DFT results

[GGA-PBE] sodium hydroxide (P212121, orthorhombic): volumetric mass density = 1.88 g/cm³, E_compound − E_competing phases = -116 meV/atom, cohesive energy = 3.48 eV/atom [experiment: NaOH (Cmcm): density 2.03 g/cm³, cohesive energy 999.75 kJ/mol (298 K)]